Calculated properties

## AlNbO4 in P-4m2
revPBE results
remark: doubtful
CBM effective mass: 0.70 m_0

## HgZnS2 in P3m1, at 3 GPa
DFT (PBEsol) results
CBM effective mass: 0.07 m_0

## elpasolite Cs$_{2}$NaYF$_{6}$ in Fm-3m
DFT (PBEsol) results
CBM effective mass: 0.45 m_0

## yttrium scandium lanthanum oxide YScLa$_{2}$O$_{6}$ in P-3m1
DFT (PBEsol) results
CBM effective mass: 0.51 m_0

## barium scandium niobium oxide Ba$_{2}$ScNbO$_{6}$ in P4/mmm
revTPSS results
remark: doubtful
CBM effective mass: 0.42 m_0

## ordered ZrS$_{1.5}$Se$_{0.5}$ in P3m1
rev-vdW-DF2 results
CBM effective mass: 0.67 m_0

## Ge2SiN4 in P21/m, +3% biaxial strain in the (001) plane, other dimensions held
DFT-LDA results
CBM effective mass: 0.32 m_0

## Zn2GaAl3O8 in Cm
DFT (PBE) results
CBM effective mass: 0.30 m_0

## 2H-PbI$_{2}$ in P-3m1, -2.4% (0001) biaxial strain
PBE+D3(BJ) results
CBM effective mass: 0.30 m_0

## zinc tantalum oxide Zn$_{2}$Ta$_{2}$O$_{7}$ in C2/m
DFT (PBE) results
CBM effective mass: 1.20 m_0

## GeTi$_{3}$O$_{8}$ in Pmmm
DFT (PBE) results
CBM effective mass: 0.56 m_0

## Ag$_{2}$Li$_{3}$Cl$_{4}$Br in R3m
DFT (PBE) results
CBM effective mass: 0.53 m_0

## GeS, free-standing 2D crystal
DFT (PBE) results
remark: doubtful
CBM effective mass: 0.29 m_0

## ScB$_{7}$P$_{8}$ in P-6m2
GFN1-xTB (tight binding) results
remark: doubtful: the gap is so narrow that the bands may be inverted
CBM effective mass: 0.43 m_0

## ordered Mg$_{0.4}$Cd$_{0.2}$Zn$_{0.4}$O in R3m, [0001] axis strained by +3%, remaining dimensions unchanged
mBJ results
CBM effective mass: 0.53 m_0

## Nb2BiCsO7 in P4/mmm
r2SCAN meta-GGA results
CBM effective mass: 0.57 m_0

## MoSSe in P-6m2
GFN1-xTB (tight binding) results
remark: doubtful: it relaxed to a cell whose proportions differ from the given one's by over 8%
CBM effective mass: 0.80 m_0

## NaHZr$_{2}$O$_{5}$ in Cm
DFT (PBEsol) results
CBM effective mass: 1.40 m_0

## ZnSiN$_{2}$ in P3m1
optB88-vdW results
CBM effective mass: 0.22 m_0

## In2AlP2As in P3m1, -1.5% biaxial strain in the (0001) plane
r2SCAN meta-GGA results
CBM effective mass: 0.10 m_0

## ordered Mg$_{0.75}$Zn$_{0.25}$S$_{0.75}$Se$_{0.25}$ in Pmm2
DFT (PBE) results
CBM effective mass: 0.23 m_0

## SnSi7C8 in P3m1, +2.25% shear strain between [11-20] and [0001]
DFT-LDA results
CBM effective mass: 0.40 m_0

## ordered Y$_{3}$Sc$_{0.5}$Al$_{0.5}$N$_{4}$ in R-3m
r2SCAN meta-GGA results
CBM effective mass: 0.26 m_0

## Sn3GeSSe7, sheet, +1% biaxial strain in its plane
PBE+D3(BJ) results
remark: doubtful
CBM effective mass: 0.35 m_0

## TaVO5 in P2/m, at 20 GPa
BLYP results
remark: doubtful
CBM effective mass: 0.61 m_0

## ordered Ba$_{0.5}$Sr$_{0.5}$Zr$_{0.5}$Ti$_{0.5}$O$_{3}$ in Pmmm
DFT (PBE) results
CBM effective mass: 0.63 m_0

## GeSiN$_{2}$O in Cc, +0.5% (100) biaxial strain
DFT (PBE) results
CBM effective mass: 0.42 m_0

## Ge5HfN8 in I-4
rev-vdW-DF2 results
CBM effective mass: 0.20 m_0

## hafnium zirconium oxide HfZr$_{2}$O$_{6}$ in C2, uniaxial strain ∥ [001]: -3%
TPSS results
CBM effective mass: 0.70 m_0

## silver chromium sulfide AgCrS$_{2}$ in R3m, [1-100] axis strained by +1.5%, remaining dimensions unchanged
DFT (PBEsol) results
remark: doubtful
CBM effective mass: 0.69 m_0

## ordered K$_{0.5}$Rb$_{0.5}$O$_{4}$I in R-3m
DFT (PBEsol) results
CBM effective mass: 0.79 m_0

## AuBS$_{2}$ in I-42d
rSCAN results
CBM effective mass: 0.22 m_0